Y6PdIn2 (P-62m, hexagonal), neutral vacant In site (Va_In), relative to the pure elements, supercell of 27 atoms by HSE06 (remark: doubtful: it includes the strain energy of another functional's geometry) => formation enthalpy 2.4 eV
Na3Ca2BiO6 (Fddd, orthorhombic), neutral vacant Ca site (Va_Ca), relative to the pure elements, supercell of 24 atoms by WC => formation enthalpy 9.7 eV
TiMoNi2Al4 (Pmm2, orthorhombic), neutral vacant Al site (Va_Al) (next to 4 Al, 2 Mo, 6 Ni and 2 Ti), relative to the pure elements, supercell of 32 atoms by HSE06 (remark: doubtful: it includes the strain energy of another functional's geometry) => formation enthalpy 3.0 eV
La5YAs6 (C2/m, monoclinic), neutral vacant As site (Va_As) (site 1 of 2), relative to the pure elements, supercell of 36 atoms by HSE06 (remark: doubtful: it includes the strain energy of another functional's geometry) => formation enthalpy 3.5 eV
Hf4AuC2S (P-6m2, hexagonal), neutral vacant C site (Va_C), relative to the pure elements, supercell of 32 atoms by PET-MAD-S 1.6 (machine-learned potential) => formation enthalpy 3.1 eV
CeRu4P12 (Im-3), neutral Ru vacancy, 34-atom cell, from the pure elements by HSE06 (remark: doubtful: it includes the strain energy of another functional's geometry) => formation enthalpy 6.7 eV
ZrPd6Zn (P4/mmm, tetragonal), neutral vacant Zn site (Va_Zn), relative to the pure elements, supercell of 32 atoms by PET-MAD-S 1.6 (machine-learned potential) => formation enthalpy 2.3 eV
Zr3Ni2Si4 (C2/m, monoclinic), neutral vacant Si site (Va_Si) (3-fold site), relative to the pure elements, supercell of 27 atoms by PET-MAD-S 1.6 (machine-learned potential) => formation enthalpy 1.8 eV